1T-MoTe₂ by rev-vdW-DF2 => density 7.564 g/cm³, average nearest-neighbour interatomic distance 2.752 angstrom, unit-cell parameter a 3.530 angstrom, c-axis length 7.145 angstrom, average Te-site bond length (3 nearest neighbors) 2.752 angstrom; vs observed: MoTe2 (P63/mmc): density = 7.7 g/cm³
BaMg2 (P63/mmc) by DFT (PBEsol) => density 3.181 g/cm³, average nearest-neighbour interatomic distance 3.376 angstrom, unit-cell parameter a 6.553 angstrom, c-axis length 10.44 angstrom, average Ba-site bond length (16 nearest neighbors) 3.859 angstrom; vs observed: a = 6.65, c = 10.68 Å (C14)
AlP₂N₃ (#12) by rev-vdW-DF2 => density 2.960 g/cm³, average nearest-neighbour interatomic distance 1.719 angstrom, unit-cell parameter a 13.68 angstrom, cell length b 3.171 angstrom, c-axis length 8.012 angstrom, lattice parameter β (conventional cell) 122.2 degrees
Al₄RhCo₃ (#229), under biaxial strain of -0.75% in the (110) plane by DFT (PBE) => density 6.692 g/cm³, average nearest-neighbour interatomic distance 2.490 angstrom, shortest bond length from Al to its first coordination sphere 2.490 angstrom, first-shell Al bond distance (max.) 2.510 angstrom, strain along the (110) plane normal 0.447 %
TiTa (Pm-3m) by DFT (PBEsol) => density 11.29 g/cm³, average nearest-neighbour interatomic distance 2.796 angstrom, unit-cell parameter a 3.229 angstrom, d_min(Ti–any atom) 2.796 angstrom
ThCr2Si2-type Co₂ScSi₂ by DFT (PBEsol) => density 5.487 g/cm³, average nearest-neighbour interatomic distance 2.352 angstrom, unit-cell parameter a 3.729 angstrom, c-axis length 9.534 angstrom, average Sc-site bond length (16 nearest neighbors) 2.958 angstrom
GeZr₂SnO₈ (#38) by DFT (PBEsol) => density 6.299 g/cm³, average nearest-neighbour interatomic distance 1.970 angstrom, unit-cell parameter a 3.576 angstrom, cell length b 6.887 angstrom, c-axis length 10.74 angstrom, average Ge-site bond length (4 nearest neighbors) 1.903 angstrom
TaWSe₄ (#187) by rev-vdW-DF2 => density 8.826 g/cm³, average nearest-neighbour interatomic distance 2.576 angstrom, unit-cell parameter a 3.376 angstrom, c-axis length 12.97 angstrom, average Ta-site bond length (6 nearest neighbors) 2.591 angstrom; vs observed: W0.50Ta0.50Se2 (alloy, CdCl2 type, R-3m): density = 8.999 g/cm³ (powder, X-ray density)
BiPSe₄ (#8) by DFT (PBE) => density 4.592 g/cm³, average nearest-neighbour interatomic distance 2.468 angstrom, unit-cell parameter a 13.08 angstrom, cell length b 4.124 angstrom, c-axis length 8.141 angstrom, lattice parameter β (conventional cell) 113.8 degrees
VNiSi (F-43m) by DFT (PBE) => density 5.554 g/cm³, average nearest-neighbour interatomic distance 2.374 angstrom, unit-cell parameter a 5.481 angstrom, average V-site bond length (4 nearest neighbors) 2.374 angstrom
Al₄Cu₂NiIr (#47) by DFT (PBE) => density 7.627 g/cm³, average nearest-neighbour interatomic distance 2.559 angstrom, unit-cell parameter a 2.958 angstrom, cell length b 5.966 angstrom, c-axis length 5.996 angstrom, average Ir-site bond length (14 nearest neighbors) 2.757 angstrom
zinc-blende AlSb, under biaxial strain of -1.2% in the (001) plane by DFT (PBE) => density 4.136 g/cm³, average nearest-neighbour interatomic distance 2.687 angstrom, shortest bond length from Al to its first coordination sphere 2.687 angstrom, first-shell Al bond distance (max.) 2.687 angstrom, strain along the (001) plane normal 1.118 %; vs observed: unstrained AlSb (cubic, F-43m): density = 4.26 g/cm³ (298 K)